Calculated properties

Task: estimate the r2SCAN+rVV10 result for a polar o-phase (Pca21) ZrO2 (111) film with 5 layers of metal ions and vacuum on both sides (polar axis: c, cell: 1x2 (92 Å²), adsorbates: OH⁻ (positive face) and H⁺ (negative face), pairs per cell: 1) (remark: not checked against measurements; includes the effect of the field from its faces' net charge).
Answer: half the slab's total excess 2D stress along the 7.17 Å lattice vector (tensile positive) 4.01 N/m, excess in-plane normal force per unit width per face perpendicular to the 7.17 Å cell edge (positive in tension) 3.01 N/m and per-face excess shear stress magnitude along the 7.17 Å cell vector 0.09 N/m